DFT results

1. tetragonal TlAg2VS4 (I-42m): r2SCAN shifted to the HSE06 gap no(589 nm) 3.13, refractive index nc at 589 nm 2.01
2. Y3PdO (Cmcm): DFT-r2SCAN interband imaginary permittivity ε″ at 3 eV 5.8, interband imaginary permittivity ε″ at 5 eV 5.6
3. orthorhombic Zr3Sn (Pmmn): DFT-r2SCAN ρλ figure of merit along the worst transport axis 22.1 ×10⁻¹⁶ Ω m²
4. cubic CdIr2Se4 (Fd-3m): DFT-r2SCAN average partial charge on cadmium by Bader partitioning 0.75 e, average partial charge on iridium by Bader partitioning 0.29 e, average partial charge on selenium by Bader partitioning -0.33 e
5. monoclinic Ta2Se2S (P2_1/m): DFT-r2SCAN average interband contribution to Im(ε) in the 800–2500 nm range 17
6. trigonal Y2H2BrCl3 (P3m1): r2SCAN + SOC spin-orbit-induced spin splitting in the valence band 84 meV, spin-orbit-induced spin splitting in the conduction band 0.00 meV
7. rhombohedral Nd5Pm3N8 (R-3m): DFT-HSE06 (remark: 4f levels left out) computed E_gap 0.6 eV
8. rhombohedral Li2Si (R-3m): DFT-r2SCAN real permittivity ε′ at 633 nm 2.3, imaginary part of the dielectric function at 633 nm 2.8
9. Sr2FeAs2O6 (C2/m): r2SCAN+U local magnetic moment on Fe 3.43 Bohr magnetons
10. tetragonal NaAlO2 (sodium aluminum dioxide) (P4_12_12): r2SCAN shifted to the HSE06 gap n∞ 1.55, high-frequency dielectric constant 2.39, index of refraction at 589 nm 1.56, Δn(λ → ∞) 0.006, 589 nm birefringence 0.007, Abbe coefficient 57; vs measured: NaAlO2 (Pna21): refractive index 1.566 (at 589 nm)
11. orthorhombic Y6Sn5 (Ibam): DFT-r2SCAN N(EF) 0.58 per eV per atom
12. LaAg5Cl8 (I-4): DFT-r2SCAN mn* parallel to the (001) plane 0.38 m₀, effective mass of electrons along the crystallographic c axis 0.34 m₀
13. orthorhombic NaPd3Ge2 (Imma): DFT-r2SCAN formation enthalpy -0.5 eV per atom
14. La6Ge2AsSe3 (C2/m): r2SCAN+rVV10 elastic stiffness constant C11 150 GPa, elastic stiffness constant C12 23.8 GPa, elastic stiffness constant C13 27.1 GPa, elastic stiffness constant C22 120 GPa, elastic stiffness constant C23 61.4 GPa, elastic stiffness constant C33 113 GPa
15. orthorhombic Ti2Zn2Sn (Cmmm): DFT-r2SCAN number of 5p electrons per tin atom in filled states 3.3, mean energy of the filled tin 5p states measured from the Fermi level -3.74 eV
16. tetragonal CrNi12In3 (P4/mmm): DFT-r2SCAN computed E_gap 0.0 eV